DFT results

Pd6FeTa in P4/mmm | r²SCAN | volumetric mass density 12.24 g/cm³ | decomposition energy (negative if stable) 28 meV/atom | energy of cohesion 4.97 eV/atom | density of states at the Fermi energy 0.34 per eV per atom